DFT results

sp²-hybridized amorphous BN, one He atom, at one cell's bottleneck, in a ring of 7 B and 7 N atoms, centred 2.01 Å from the nearest atom of the undisturbed glass, closest contact He to N 2.16 Å by r2SCAN+rVV10 (remark: the glass is a bond-switching model) => length of the jump through the saddle point 7.5 angstrom, greatest start-to-end displacement of an atom of the glass matrix in the activated hop 0.1 angstrom, E_TS − E(shallower site) for that single hop at coarser settings 0.56 eV, E_TS − E(deeper site) for that single hop at coarser settings 1.12 eV